DFT results

Within the study of a defect in DD-RSH-CAM (with r2SCAN's lattice and size correction), Li on Ta's site in B-Ta2O5 (C2/c) is found to have a defect's donor level by DD-RSH-CAM, below the conduction-band bottom of 3.47 eV, a defect's acceptor level by DD-RSH-CAM, above the valence-band top of 2.23 eV and a defect's deepest level by DD-RSH-CAM, from the nearer band edge of 2.70 eV.